| Formula | Space group | System | Method | Result |
|---|---|---|---|---|
| Mg4ZnS5 | R3m, no. 160 | - | r²SCAN | lowest ω_opt(Γ) (< 0 if imaginary) 47.41 1/cm; one-third of the trace of the high-frequency dielectric tensor 4.068; directionally averaged long-wavelength refractive index 2.017; double refraction (ne − no) -0.024 |
| Zr3S3SeTe2 | Cm, no. 8 | +3% (001) biaxial strain | rVV10 | lowest ω_opt(Γ) (< 0 if imaginary) 33.32 1/cm |
| KLi5Bi2 | P3m1, no. 156 | - | GGA-PBEsol | lowest ω_opt(Γ) (< 0 if imaginary) 30.67 1/cm |
| PbSi5C6 | Pmm2, no. 25 | - | GGA-PBEsol | lowest ω_opt(Γ) (< 0 if imaginary) 108.2 1/cm |
| Al5P3Sb2 | R3m, no. 160 | - | r²SCAN | lowest ω_opt(Γ) (< 0 if imaginary) 45.11 1/cm; lattice thermal conductivity at 300 K, averaged over x, y and z 31.26 W/(m K); in-plane (⊥ c) lattice thermal conductivity at 300 K 38.71 W/(m K); average lattice thermal conductivity of the isotopically pure crystal at 300 K 31.80 W/(m K) |
| YLuZr | P3m1, no. 156 | - | GGA-PBEsol | lowest ω_opt(Γ) (< 0 if imaginary) 46.14 1/cm; basal-plane resistivity due to electron-phonon scattering at 300 K 78.69 micro-ohm cm; c-axis ρe-ph at 300 K 134.6 micro-ohm cm; electron-phonon coupling parameter 1.120; mean free path of electrons at 300 K 1.708 nm |
| Rb3ZnF6 | P-1, no. 2 | - | r²SCAN | lowest ω_opt(Γ) (< 0 if imaginary) 40.42 1/cm |
| YScInN3 | P3m1 | -2.25% biaxial strain in the (10-10) plane | r²SCAN | lowest ω_opt(Γ) (< 0 if imaginary) 110.0 1/cm; lattice thermal conductivity at 300 K, averaged over x, y and z 12.84 W/(m K); in-plane (⊥ c) lattice thermal conductivity at 300 K 14.14 W/(m K); lattice contribution to the c-axis thermal conductivity at 300 K 10.25 W/(m K); average lattice thermal conductivity of the isotopically pure crystal at 300 K 12.85 W/(m K) |
| HgSbP | Cm | - | r2SCAN+D3(BJ) | lowest ω_opt(Γ) (< 0 if imaginary) 26.01 1/cm |
| PdSnBi2 | Cmmm, no. 65 | constrained to the PdSnSb2 lattice | DFT-LDA | lowest ω_opt(Γ) (< 0 if imaginary) 37.24 1/cm |
| BaSrS2O8 | R-3 | at 15 GPa | PET-MAD-S 1.6+D3(BJ) (machine-learned potential) | lowest ω_opt(Γ) (< 0 if imaginary) -80.31 1/cm |
| SiO2 | P6322 | +1.6% uniaxial strain along [0001] | HSE | lowest ω_opt(Γ) (< 0 if imaginary) 32.84 1/cm |